Calculated properties

Q: What does r²SCAN give for YAlSi2O7 in C2?
A: The static dielectric constant ε$_{0}$ is 10.2.

Q: What does PET-OMat-S (machine-learned potential) give for Zn4Se3Te in R3m (remark: without LO-TO splitting)?
A: The top zone-centre optical mode is 223 cm-1.

Q: What does PBEsol give for InRhPtMg in F-43m, no. 216?
A: The formation enthalpy is -0.59 eV/atom.

Task: estimate the r²SCAN result for Zn$_{4}$AsPN$_{6}$ in Cm, no. 8.
Answer: computed VBM–CBM gap 2.46 eV

Q: What does PBEsol give for Ga$_{3}$AgLa$_{2}$ in P3m1, no. 156 (external pressure of 1.5 GPa)?
A: The average volume per atom is 22.5 Å³ per atom.

Task: estimate the PET-OMat-S (machine-learned potential) result for hexagonal CrSi$_{2}$ (-1.5% biaxial strain in (0001), no Poisson relaxation).
Answer: strain energy 8.190 meV/atom and mean in-plane normal stress in the tension-positive convention -7.682 GPa

Task: estimate the SCAN result for GaIn$_{3}$P$_{3}$As in Pm, no. 6.
Answer: computed VBM–CBM gap 0.72 eV

Task: estimate the rVV10 result for AsSb$_{3}$Se$_{4}$Te$_{2}$ in Pm, no. 6 (remark: doubtful: the gap is so narrow that the bands may be crossed or inverted).
Answer: computed VBM–CBM gap 0.12 eV

Q: What does LDA give for TaGaSrO$_{5}$ in C2/c, no. 15?
A: The computed VBM–CBM gap is 3.44 eV.

Q: What does rSCAN give for AgRuZrMg in P4mm, no. 99?
A: The average volume per atom is 17.9 Å³ per atom.

Task: estimate the WC result for LaGa6Al in P4/mmm (remark: doubtful: the k-mesh, or the interpolation on it, may be too coarse).
Answer: average DOS within approximately ±0.2 eV of the Fermi level 0.382 states/eV per atom

Q: What does r²SCAN give for InIrHfMg in F-43m, no. 216?
A: The formation enthalpy is -0.44 eV/atom.

Task: estimate the HSE06 result for As$_{3}$AlN$_{3}$Sb in Cm, no. 8 (remark: doubtful: so small a gap may close between the k-points).
Answer: computed VBM–CBM gap 0.03 eV

Q: What does PBEsol give for Zn$_{2}$Cd$_{3}$Se$_{2}$Te$_{3}$ in R3m, no. 160 (+1.5% biaxial strain in (0001), no Poisson relaxation)?
A: The computed VBM–CBM gap is 0.31 eV.

Task: estimate the r²SCAN+D3(BJ) result for Ti$_{2}$ZnMg$_{3}$O$_{8}$ in R-3m, no. 166 (remark: doubtful: it includes the strain energy of another functional's geometry).
Answer: formation enthalpy -3.00 eV/atom

Q: What does HSE06 give for Rh$_{2}$IrMg$_{6}$ in P-3m1, no. 164?
A: The formation enthalpy is -0.42 eV/atom.